DFT results

crystal; symmetry; functional; remark; result
Ti3Cu2O; P4132; DFT (r2SCAN); the magnetic order is undecided; "largest atomic moment 0.43 μB; magnetisation 0.00 T; size of the spin polarisation at Fermi level 0.00 %; lead of parallel spins over the best other order -4 meV per magnetic atom"
ScNi3Ga2; P63/mmc; RPBE; −1.07 eV on another face; adsorption energy of N by RPBE 0.45 eV